First-principles data

Within r2SCAN+rVV10, AlSbSe3 (#36) is found to have an electron effective mass for density of states calculations of 1.38 m0, an electron effective mass in the lightest direction of 0.62 m0, an electron effective mass in the heaviest direction of 4.17 m0, an energy separation to the next conduction band at the CBM of 0.37 eV, a hole density-of-states effective mass of 2.52 m0 and a m_h* along the lightest direction of 0.41 m0.
monoclinic TaBiBa2O6 was studied in r²SCAN, where its electron effective mass for density of states calculations equals 0.60 m0, its electron effective mass in the lightest direction equals 0.42 m0, its electron effective mass in the heaviest direction equals 1.09 m0, its energy separation to the next conduction band at the CBM equals 0.35 eV, its hole density-of-states effective mass equals 0.84 m0 and its m_h* along the lightest direction equals 0.41 m0.
Within r²SCAN, Pb2GaNbO6 (Amm2) is found to have an electron effective mass for density of states calculations of 4.32 m0, an electron effective mass in the lightest direction of 0.77 m0, an energy separation to the next conduction band at the CBM of 0.55 eV, a hole density-of-states effective mass of 0.76 m0, a m_h* along the lightest direction of 0.35 m0 and a hole effective mass in the heaviest direction of 1.24 m0.
Within r²SCAN, Bi2InS4Cl (C2/m) is found to have an electron effective mass for density of states calculations of 0.46 m0, an electron effective mass along the lightest direction (r2SCAN) of 0.21 m0, an electron effective mass in the heaviest direction of 0.47 m0, an energy separation to the next conduction band at the CBM of 1.08 eV, a hole density-of-states effective mass of 3.02 m0 and a m_h* along the lightest direction of 0.49 m0.
Within r2SCAN+rVV10, chalcostibite CuSbS2 (#62) is found to have an electron effective mass for density of states calculations of 2.13 m0, an electron effective mass in the lightest direction of 0.49 m0, an electron effective mass in the heaviest direction of 0.90 m0, an energy separation to the next conduction band at the CBM of 0.00 eV, a hole density-of-states effective mass of 3.10 m0 and a m_h* along the lightest direction of 2.02 m0.
In experiments on AgI (phase not stated), the electron mass is 0.53 m_e (weighted average over directions). Within r2SCAN+rVV10, AgI (#63) is found to have an electron effective mass for density of states calculations of 1.31 m0, an electron effective mass in the lightest direction of 0.32 m0, an electron effective mass in the heaviest direction of 2.81 m0, an energy separation to the next conduction band at the CBM of 0.51 eV, a hole density-of-states effective mass of 1.65 m0 and a m_h* along the lightest direction of 0.26 m0.
Within r2SCAN+rVV10, BaPb2S3 (Immm) is found to have an electron effective mass for density of states calculations of 1.10 m0, an electron effective mass in the lightest direction of 0.15 m0, an electron effective mass in the heaviest direction of 1.37 m0, an energy separation to the next conduction band at the CBM of 0.59 eV, a hole density-of-states effective mass of 1.00 m0 and a m_h* along the lightest direction of 0.25 m0.
Tl4V2O7 (P-3m1) was studied in r²SCAN, where its electron effective mass for density of states calculations equals 3.74 m0, its electron effective mass in the lightest direction equals 1.32 m0, its electron effective mass in the heaviest direction equals 8.90 m0, its energy separation to the next conduction band at the CBM equals 0.00 eV, its hole density-of-states effective mass equals 0.71 m0 and its m_h* along the lightest direction equals 0.56 m0.
stibioclaudetite (SbAsO3) was studied in r2SCAN+D4, where its electron effective mass for density of states calculations equals 1.67 m0, its minimum energy separation to the next conduction band for states near the CBM equals 0.08 eV, its electron effective mass in the lightest direction equals 0.87 m0, its electron effective mass in the heaviest direction equals 1.63 m0, its energy separation to the next conduction band at the CBM equals 0.29 eV and its hole density-of-states effective mass equals 6.84 m0.
Within r²SCAN, AgLi2Sb (#216) is found to have an electron effective mass for density of states calculations of 0.13 m0, an electron effective mass in the lightest direction of 0.15 m0, an electron effective mass in the heaviest direction of 0.15 m0, an energy separation to the next conduction band at the CBM of 1.71 eV, a hole density-of-states effective mass of 0.93 m0 and a m_h* along the lightest direction of 0.21 m0.
Within r²SCAN, Ag4PO4I (#11) is found to have an electron effective mass for density of states calculations of 0.32 m0, an electron effective mass in the lightest direction of 0.29 m0, an electron effective mass in the heaviest direction of 0.37 m0, an energy separation to the next conduction band at the CBM of 1.68 eV, a hole density-of-states effective mass of 2.17 m0 and a m_h* along the lightest direction of 0.63 m0.
Hg5As2I4 (P21) was studied in r2SCAN+rVV10, where its electron effective mass for density of states calculations equals 0.12 m0, its electron effective mass in the lightest direction equals 0.12 m0, its electron effective mass in the heaviest direction equals 0.13 m0, its energy separation to the next conduction band at the CBM equals 1.64 eV, its hole density-of-states effective mass equals 3.71 m0 and its m_h* along the lightest direction equals 1.69 m0.